Computed values

Formula & Space group & Functional & Quasiparticle band gap from QSGW including vertex corrections [eV] & Vertex-corrected QSGW direct band gap [eV] \\
\hline
1T-Sc$_2$CCl$_2$ & - & QSGW with the vertex & 2.07 & 2.37 \\
CaNaP & F$\bar{4}$3m, no. 216 & QSGW with the vertex & 3.09 & 3.19 \\
BeB$_2$F$_8$ & C2, no. 5 & QSGW with the vertex & 15.95 & 15.98 \\
Sr2AuAs & Fm-3m & QSGW with the vertex & 1.06 & 1.32 \\
LiB & Fd$\bar{3}$m, no. 227 & QSGW with the vertex & 2.43 & 2.43 \\
WZrNa$_2$N$_4$ & I$\bar{4}$, no. 82 & QSGW with the vertex & 4.19 & 4.25 \\
BiLaO$_2$Te & I4mm, no. 107 & QSGW with the vertex & 1.57 & 1.97 \\
NaAuF4 & I4/mcm & QSGW with the vertex & 7.17 & 7.17 \\